Simulation summary

bare anatase TiO2(101), N atom (bonded to N and O) of intact adsorbed N2O, coverage 0.86 per nm² | r2SCAN ΔSCF on r2SCAN+rVV10 geometries (remark: not checked against measurements; less sure, as electrons probably drifted into a level that the hole pulls down) | core-level N 1s binding-energy shift (relative to N bonded to N and O in gaseous N2O) -1.30 eV | final-state (screening) part of the N 1s shift (relative to N bonded to N and O in gaseous N2O) -2.19 eV
amorphous In-Ga-Zn oxide (In:Ga:Zn = 1:1:2), O atom (neighbours Zn at 2.00 Å (which has 4 O), Zn at 2.02 Å (4 O), Zn at 2.03 Å (4 O), In at 2.17 Å (6 O); 3.62 Å from the defect) at an O vacancy with one H 3.4 Å away (charge -1; as H on metal; the missing O was bonded to 1 Ga and 3 Zn; the metals nearest to the vacant site are Zn at 1.5 Å, Ga at 1.6 Å, Zn at 2.8 Å, Zn at 3.3 Å and Zn at 3.4 Å) | HSE06 on r2SCAN geometries (remark: such values missed their lab check; a learned potential made the glass; metals trap two of the electrons, and in HSE06 such forms are almost never as stable as charge +1) | ¹⁷O C_Q -1.34 MHz | EFG asymmetry parameter η 0.29
orthorhombic HfO2 [Pca21], polar orthorhombic structure with a > c > b, pulled along [100], all other stress components relaxed to zero | DFT-r2SCAN | frequency of the softest non-translational phonon mode in a small supercell under 4.4% tensile strain (negative values denote imaginary modes) 2.89 THz
cubic CoSi2 [Fm-3m], cleavage along a (111) plane doped with Hf at Co sites, CaF2-type structure, Hf areal density 2.05 nm⁻² or 1 per 4 in-plane primitive cells, neutral supercell, cut between layers spaced 1.53 Å, Si outermost on both faces | RPBE on rescaled r2SCAN geometries (remark: not checked against measurements) | segregation energy per Hf atom from the bulk to the relaxed fracture surface (negative for an embrittler) -1.43 eV | relative change in relaxed work of separation with respect to the pure crystal -17.4 % | relaxed work of separation W_sep (both surfaces combined) 2.17 J m-2